Computed values

| Crystal | Case | Functional | Remark | Solution energy (from the free gas, negative if bound) [eV] | Zero-point correction to the solution energy [eV] |
|---|---|---|---|---|---|
| amorphous SiO2 of ordinary density, built by bond switching | one He atom, at one cell's lowest site, centred 3.05 Å from the nearest atom of the undisturbed glass, closest contact He to O 3.06 Å | r2SCAN+rVV10 | not checked against measurements; the glass is a bond-switching model | -0.04 | 0.01 |